formula & space group & system & method & remark & surface energy [J/m²] \\
\hline
(1 1 0) Ca3 In4 Mg1 surface & No. 123 & 7.9 Å thick film & hybrid DFT (HSE06) & doubtful: it includes the strain energy of another functional's geometry & 0.61 \\